{"compound": "Li5SiN3", "space_group": "#12", "method": "DFT (PBE)", "net moment [μB per atom]": 0.0}
{"compound": "ordered K0.5Na0.5MnO2", "space_group": "#59", "method": "r2SCAN+U+rVV10", "net moment [μB per atom]": 0.0}
{"compound": "NbPtBe", "space_group": "P-62m", "method": "DFT (r2SCAN)", "net moment [μB per atom]": 0.0}
{"compound": "Mg13Ni4Sn", "space_group": "#71", "method": "DFT (r2SCAN)", "net moment [μB per atom]": 0.0}
{"compound": "Bi2ScS4Br", "space_group": "#12", "method": "vdW-DF-cx", "net moment [μB per atom]": 0.0}
{"compound": "ordered Cs0.5K0.5TaS3", "space_group": "#156", "method": "r2SCAN+rVV10", "net moment [μB per atom]": 0.0}
{"compound": "barium selenite", "space_group": "#14", "method": "DFT (PBE)", "net moment [μB per atom]": 0.0}
{"compound": "ThNTe", "space_group": "#129", "method": "r2SCAN+rVV10", "net moment [μB per atom]": 0.0}